Computed values

According to PET-OMat-S+D3(BJ) (machine-learned potential), a nanosheet of Hf2TiS3Se3 (biaxial in-plane strain ε = +3%) has an E_strained − E_unstrained of 17.15 meV atom⁻¹ and a mean in-plane 2D stress (positive = tensile) of 2.339 N/m.

At the optB88-vdW level, Sr2BiTaO6 (R-3) ((0001) in-plane biaxial strain of +1%) shows an E_strained − E_unstrained of 2.590 meV atom⁻¹ and a ⟨σ_∥⟩ (tension positive) of 2.693 GPa.

At the PBEsol level, MoSn2 (P6222) (under biaxial strain of +1.6% in the (0001) plane, other dimensions fixed) shows an E_strained − E_unstrained of 8.988 meV atom⁻¹ and a ⟨σ_∥⟩ (tension positive) of 4.497 GPa.

At the PET-OMAD-S (machine-learned potential) level, Pd4Se (P-421c) ((001) in-plane biaxial strain of +0.5%) shows an E_strained − E_unstrained of 0.386 meV atom⁻¹ and a ⟨σ_∥⟩ (tension positive) of 0.806 GPa.

According to PBEsol, a nanosheet of MgPbO2 (biaxial in-plane strain ε = -3%) has an E_strained − E_unstrained of 22.62 meV atom⁻¹ and a mean in-plane 2D stress (positive = tensile) of -3.151 N/m.

According to PBE+D3(BJ), Sn3S5Se (P3m1) ((0001) in-plane biaxial strain of -0.75%) has an E_strained − E_unstrained of 1.203 meV atom⁻¹ and a ⟨σ_∥⟩ (tension positive) of -1.091 GPa.

According to PET-OMat-S (machine-learned potential), Ni4GeSi3 (Pm) ((001) in-plane biaxial strain of +1.5%) has an E_strained − E_unstrained of 3.780 meV atom⁻¹ and a ⟨σ_∥⟩ (tension positive) of 3.196 GPa.

At the rigid-ion Morse (force field) level, Ba2ZrTiO6 (P4/mmm) (-0.5% uniaxial strain along [001]) shows an E_strained − E_unstrained of 0.276 meV atom⁻¹ and a σ_uniaxial (tensile > 0) of -1.284 GPa.